Calculated properties

Task: estimate the transition-state theory on r²SCAN+rVV10 result for a single Sn adatom at an A step (with a square microfacet) of Ir(111) (remark: this method missed its lab check on barriers).
Answer: ledge-diffusion hop rate per path along the step bottom at 25 °C 150 s⁻¹, ledge-diffusion hop rate per path along the step bottom at 100 °C 18000 s⁻¹, ledge-diffusion hop rate per path along the step bottom at 250 °C 4.4e+06 s⁻¹ and ledge-diffusion hop rate per path along the step bottom at 400 °C 9.1e+07 s⁻¹

Task: estimate the harmonic transition-state theory on RPBE//rev-vdW-DF2 result for the reaction Ni(iPr-amd)2* → Ni(iPr-amd)* + iPr-amd* on Ni/Si-terminated NiSi(111) precovered with 3.9 CH3 per nm² (1.54 nm² cell, iPr-amd: N,N'-diisopropylacetamidinate) (remark: the surface itself rearranges; the layer rearranges into a higher form than its reference, and a lower one may exist; a lower path may have been missed; any barrier to entering the layer is left out; may be too fast, as any rise to the separated fragments isn't counted).
Answer: decadic logarithm of the reactive sticking coefficient at 300 °C in the absence of blocking by the layer -40.2

Q: What does PBEsol ΔSCF on r²SCAN+rVV10 geometries give for an O atom (bonded to O and 2 Hf of the surface) of adsorbed atomic O on bare, unpassivated (001) surface of the monoclinic polymorph of HfO2 (0.95 nm⁻² coverage) (remark: its lab check passed, but had no case like this; the surface is metastable, as it has a lower form; less sure, as electrons probably drifted into a level that the hole pulls down)?
A: The binding energy Eb of the oxygen 1s level with respect to the vacuum level of the surface without adsorbates (calibrated to one measured line) is 537.91 eV and the ΔEB(O 1s) relative to the substrate line is 1.72 eV.

Task: estimate the PBEsol result for the band of the Si-O stretch of OH bonded to Hf and Si (one mode per cell) at the reacting site after the step Hf-O-H* + AlMe3 → Hf-O-AlMe2* + CH4 (earlier: HfCl4 binds at O-H and loses Cl as HCl, then H2O replaces the grafted group's Cl with OH, releasing HCl (three times)) on α-cristobalite SiO2(101) with a single-silanol density of 4.9 nm⁻² (cell area 1.6 nm²) (remark: the product may have lower forms).
Answer: average bond length for the stretching mode 1.692 Å